Calculated properties

According to PBEsol on r²SCAN geometries, a vacancy of Pd in amorphous Pd80Si20 (mean over sites) (remark: not checked against measurements; a learned potential made the glass; sites were chosen for an easy hop of the host's atom) has a jump barrier of a neighbouring Pd atom into the vacant site of 0.26 eV.